We ran PET-OMat-S (machine-learned potential) on ordered Cd0.5Zn0.5SiAs2 (I-4, no. 82) and found that its bulk modulus is 62 GPa. We ran HSE06 hybrid DFT on RbLiTe (P4/nmm, no. 129) and found that its bulk modulus is 19 GPa.